Au2ClF3 (C2) was studied in rVV10, where its cell volume per atom equals 17.8 Å³/atom. Se substituting for P in YNiP2 (I-4m2) (1 in 18) was studied in HSE06, where its N(E) within ~0.4 eV of E_F equals 0.235 states/eV per atom. A neutral Te vacancy defect in CdGaInSe2Te2 (C2) (supercell size: 35 atoms) was studied in HSE06, where its calculated widest band gap in the vicinity of the Fermi level equals 1.817 eV and its calculated energy of the lowest unoccupied state relative to the highest occupied state equals 1.817 eV. A (11-20) thin film of C2TiV (~7 Å thick, indexed on the ordered crystal's axes, outermost V replaced by Ta) was studied in HSE06, where its vacuum work function equals 3.78 eV. Within PBEsol, In substituting for Hf in Hf2S (P63/mmc) (1 in 16) is found to have a N(E) within ~0.4 eV of E_F of 0.413 states/eV per atom. A neutral Se vacancy defect (site 1 of 3) in S5Se3VW3 (Pm) (supercell size: 24 atoms) was studied in r2SCAN+rVV10, where its N(E) within ~0.4 eV of E_F equals 0.305 states/eV per atom. Within r2SCAN, the (101) BaLa2O2 surface (I4/mmm) (12.2 Å slab) is found to have a mean nearest-neighbour distance of 2.680 Å, an extent of the slab's atomic coordinates along the surface normal of 10.52 Å and a closest atom–atom distance of 2.276 Å. Within HSE06, the (10-10) surface of CaVGe3 (P63/mmc) (5.3 Å film) (remark: doubtful) is found to have a N(E) within ~0.2 eV of E_F of 0.356 states/eV per atom. Within r2SCAN, a Hf-on-Ta substitution in O7TaY3 (Cmcm) (1 out of 4) (remark: doubtful) is found to have a net spin magnetic moment per cell of 0.366 Bohr magnetons and a maximum atom-resolved spin moment of 0.152 Bohr magnetons. Within MACE-MPA-0 (machine-learned potential), CoFe5Mn2 (P-6m2) is found to have a G_VRH of 78.98 GPa, a polycrystalline Young's modulus (Hill) of 204.8 GPa, a second-order elastic constant C11 of 314.5 GPa, a second-order elastic constant C12 of 154.0 GPa, a second-order elastic constant C13 of 63.11 GPa and a second-order elastic constant C33 of 327.8 GPa. Within r2SCAN, a neutral La-on-Ca antisite in CaLa2Zn (P4mm) (supercell size: 32 atoms) is found to have a mean outward relaxation of the nearest neighbours around the defect of 0.120 Å and a max. displacement of host atoms of 0.234 Å. AuClO (R-3) was studied in PBEsol+D3, where its calculated widest band gap in the vicinity of the Fermi level equals 0.802 eV and its calculated energy of the lowest unoccupied state relative to the highest occupied state equals 0.802 eV. AuCuF6 (P21/c) was studied in r2SCAN, where its G_VRH equals 20.35 GPa, its polycrystalline Young's modulus (Hill) equals 47.72 GPa, its Poisson's ratio from the Hill-averaged bulk and shear moduli equals 0.172, its longitudinal sound speed in the polycrystalline material equals 3.062 km s⁻¹, its S-wave velocity of the polycrystalline material equals 1.927 km s⁻¹ and its Debye temperature (elastic) equals 260.9 K. Within PBEsol, a neutral Sn vacancy (13-fold site) in Yb2Au3Sn2 (C2/m) (42-atom cell) (remark: doubtful: the average over energy may be far from the value at the Fermi level itself, and can even change the other way) is found to have a N(E) within ~0.4 eV of E_F of 4.069 states/eV per atom. HfOZnZr2 (Cmc21) was studied in MACE-MPA-0 (machine-learned potential), where its G_VRH equals 64.27 GPa, its polycrystalline Young's modulus (Hill) equals 169.1 GPa, its highest Γ-point phonon frequency of the simulation cell equals 363.7 cm-1, its mixing energy relative to Zr3ZnO and Hf3ZnO in the Cmcm structure equals -6.752 meV per atom, its Poisson's ratio from the Hill-averaged bulk and shear moduli equals 0.315 and its longitudinal sound speed in the polycrystalline material equals 5.231 km s⁻¹. Within PET-OMat-S (machine-learned potential), a neutral P vacancy (next to 4 Ga) in Ga3AlP3As (Pm) (32-atom cell, from the pure elements) is found to have a formation energy E_f of 2.97 eV. Within r2SCAN, CoGa3Hf3 (C2/m) is found to have a N(E) within ~0.4 eV of E_F of 0.616 states/eV per atom. Within r2SCAN, FeO4V (Pnc2) (remark: not the ground state) is found to have a calculated widest band gap in the vicinity of the Fermi level of 0.870 eV and a calculated energy of the lowest unoccupied state relative to the highest occupied state of 0.870 eV. In the lab, FeO4V (phase I, P-1) shows a band gap of 2.1 eV. Within LDA, a neutral Cu interstitial defect in Ge4O9Sn (C2) (pure-element reservoirs, 28-atom supercell) (remark: doubtful: it includes the strain energy of another functional's geometry) is found to have a formation energy E_f of 1.78 eV. The (11-20) surface of RaCd2P2 (P-3m1) (11.0 Å film) was studied in r2SCAN, where its surface energy γ equals 0.62 J/m^2. AlInPSb (P2221) was studied in r2SCAN, where its E_form equals -0.34 eV atom⁻¹. Within HSEsol, a 2D sheet of Mo3Se4Te4W (Cm) (1 ML) is found to have a calculated E_g^dir of 1.914 eV. Within HSE06, the (100) B2Ba2CoO6 surface (C2/m) (12.5 Å slab) (remark: not the ground state) is found to have a CBM depth below vacuum of 0.68 eV. Within r2SCAN, the (110) Al5Ni4Ti surface (P4/mmm) (8.1 Å slab) is found to have a vacuum work function of 4.62 eV.